compound	symmetry	system	method	electron affinity [eV]	experiment
α-HGaO2	Pnma	(010) face, 7.4 Å film	DFT (PBE)	4.14	-
tetragonal TiSiO4	I4_1md	(110) face, 6.6 Å film	RPBE	5.48	-
NaBiCl4	C2/m	sheet, 2 layers	r2SCAN meta-GGA	4.70	-
GdVO4	I41/amd	(110) surface, 7.7 Å film	LAK	4.68	-
BN	P-6m2	sheet, 3 layers	DFT-LDA	1.77	BN (cubic, F-43m): electron affinity -0.3 eV
HfZrSe4	C2/m	sheet, 1 layer	HSEsol	5.04	-
CdPbSeTe	P3m1	(11-20) surface, 11.6 Å film	DFT (PBE)	3.50	-
hexagonal magnesium telluride MgTe	P6_422	(10-10) face, 10.3 Å film	HSE06@PBE	3.35	-